When a free-standing (110) film of 6 cation layers cut from rutile (P42/mnm) GeO2 (2×1 cell, bare, doped with 1 Hf for Ge per 36 Å² cell, dopants in the second cation layer) is calculated with PBEsol on r2SCAN+rVV10 geometries (remark: not checked against measurements), the solution energy (taking up monoclinic HfO2 and giving off rutile GeO2) is 1.350 eV per Hf and the dopant-induced shift in the vacuum-level step ΔE_vac (dopant side minus far side) is -0.06 eV.